Formula  Space group  Method  Orientationally averaged coefficient of linear thermal expansion αL at room temperature from fully quasiharmonic r²SCAN calculations [ppm/K]  Absolute ratio of negative- to positive-Grüneisen mode contributions to thermal expansion at room temperature, calculated with r²SCAN [%]
orthorhombic ZnBe2Te3  Cmc21, no. 36  r2SCAN meta-GGA  9.3  2